Calculated properties

crystal; symmetry; case; measured; method; calculated energy gap [eV]
monoclinic NaLi3U2S6; C2/m; -; -; r2SCAN meta-GGA; 0.20
Bi8Te6.75Se2.25; R-3m; randomly mixed alloy; -; HSE06 hybrid DFT; 0.00
orthorhombic Ag2SnTeS2; Imm2; -; -; GW (G0W0 from r2SCAN); 1.06
double perovskite La2CoFeO6; P21/c; -; -; HSE06 hybrid DFT; 2.93
rhombohedral Ba3Rh2IrO9; R-3m; -; -; HSE06 hybrid DFT; 0.46
rhombohedral KBa2Zn3F12; R-3m; -; -; HSE06 hybrid DFT; 0.17
trigonal CsKBiF6; P-31c; -; -; HSE06 hybrid DFT; 1.58
tetragonal CuBe2GaTe4; I-42m; -; -; GW (G0W0 from r2SCAN); 1.87
Ba4AsS2; Cmcm; -; -; HSE06 hybrid DFT; 0.28
monoclinic CsHgFe2Cl8; C2; -; -; HSE06 hybrid DFT; 0.31
rhombohedral Cs3Ce3MnS8; R-3m; -; -; HSE06 hybrid DFT; 1.14
BaCuTeF; P4/nmm; on the r2SCAN structure; band gap 2.3 eV (298 K, bulk sample); G0W0 from HSE06; 2.54
orthorhombic Sr4AsS2; Cmcm; -; -; HSE06 hybrid DFT; 0.64
rhombohedral Am3O3S; R-3; -; -; HSE06 hybrid DFT; 0.35
IrSb3; Im-3; on the r2SCAN structure; -; G0W0 from HSE06; 0.62
monoclinic K3BaAc2O6; C2/m; -; -; HSE06 hybrid DFT; 0.30